Simulation summary

nickel-containing Σ = 5 (001) twist boundary in face-centred cubic Rh, substituted for Rh, areal solute concentration 2.77 atoms/nm²
functional: r2SCAN + Landauer transport
remark: this method missed its lab check on pure metals' clean boundaries; what a magnetic solute adds depends strongly on the functional; the functionals differ on the solute's moment; may not be converged
RA_↑: 0.982 fΩ m²
specific resistance, ↓ spin channel only: 0.855 fΩ m²

Mn at the Σ19 (331)[1-10] symmetric tilt grain boundary in fcc Cu, substituting for Cu, 3.59 solute atoms per nm²
functional: PBEsol + Landauer transport
remark: the same calculation in r2SCAN missed its lab check on pure metals' clean boundaries; what a magnetic solute adds depends strongly on the functional; may not be converged
RA_↑: 0.555 fΩ m²
specific resistance, ↓ spin channel only: 1.02 fΩ m²

Co-decorated Σ9 (221)[1-10] symmetric tilt grain boundary in fcc Ir, substituted for Ir, areal solute concentration 1.13 atoms/nm²
functional: PBEsol + Landauer transport
remark: the same calculation in r2SCAN missed its lab check on pure metals' clean boundaries; what a magnetic solute adds depends strongly on the functional; may not be converged
RA_↑: 1.33 fΩ m²
specific resistance, ↓ spin channel only: 1.25 fΩ m²

bcc-Mo Σ5 (001) twist grain boundary containing Mn, substituted for Mo, areal solute concentration 2.01 atoms/nm²
functional: r2SCAN + Landauer transport
remark: this method missed its lab check on pure metals' clean boundaries; what a magnetic solute adds depends strongly on the functional; the functionals differ on the solute's moment; may not be converged
RA_↑: 2.34 fΩ m²
specific resistance, ↓ spin channel only: 2.26 fΩ m²

Mn_Al at the Σ7 (321)[-111] STGB in CsCl-type RuAl, 1.0 solutes per nm² of boundary
functional: PBEsol + Landauer transport
remark: the same calculation in r2SCAN missed its lab check on pure metals' clean boundaries; the solute hardly binds there; the solute's site lies off the boundary plane; what a magnetic solute adds depends strongly on the functional; may not be converged
RA_↑: 2.51 fΩ m²
specific resistance, ↓ spin channel only: 2.43 fΩ m²

Co on the Si site at the Σ9 (221)[1-10] symmetric tilt GB in CaF₂-type CoSi<sub>2</sub>, 2.36 solutes per nm² of boundary
functional: r2SCAN + Landauer transport
remark: this method missed its lab check on pure metals' clean boundaries; a lower, rearranged form isn't counted; what a magnetic solute adds depends strongly on the functional; the functionals differ on the solute's moment; may not be converged
RA_↑: 6.03 fΩ m²
specific resistance, ↓ spin channel only: 6.37 fΩ m²

Mn replacing Ni at a (101) twin boundary in NiSi (MnP-type), 0.99 solutes per nm² of boundary
functional: r2SCAN + Landauer transport
remark: this method missed its lab check on pure metals' clean boundaries; a lower structure may exist; the solute hardly binds there; the solute's site lies off the boundary plane; the functionals differ widely on the added resistance; what a magnetic solute adds depends strongly on the functional; may not be converged
RA_↑: 2.74 fΩ m²
specific resistance, ↓ spin channel only: 3.33 fΩ m²